Simulation summary

| crystal | method | nearest-neighbour distance from adsorbate W to surface W [angstrom] | minimum adsorbate–surface O–W distance [angstrom] | longest W–O bond in the adsorbed species [angstrom] |
|---|---|---|---|---|
| WO$_3$ on the (110) surface of tungsten | rev-vdW-DF2 | 2.58 | 1.97 | 1.93 |